1. amorphous HfO2 with 6.7 OH per nm², reaction O-H* + Ru(EtCp)2 → O-Ru(EtCp)* + EtCpH (Ru(EtCp)2 = bis(ethylcyclopentadienyl)ruthenium) at a full inhibitor layer of aniline (bound by aniline + OH* → C6H6N* + H2O; 4.2 per nm²), less one molecule per cell,, 1.19 nm² cell: r2SCAN+rVV10 (remark: not checked against measurements; one patch of a glass that a learned potential made) adsorbed-product state energy with respect to the isolated reactants 0.72 eV, ΔE_rxn (separated reactants → separated products) 1.60 eV
2. sapphire (Al₂O₃), P-for-Al substitution (P_{Al}), relaxed off-site P configuration, -2 charge state: DFT (PBEsol) P–O distance for the 3 nearest O atoms among the neighbors of P and of its initial site 1.93 angstrom, P–O stretching force constant for the 3 nearest O atoms among the neighbors of P and of its initial site 2.9 eV/Å², length of the 4th to 6th shortest P···O contacts among O atoms neighboring P or its site before relaxation 2.79 angstrom, radial force constant for the 4th to 6th shortest P–O contacts (counting O atoms neighbouring P or its unrelaxed site) 1.2 eV/Å²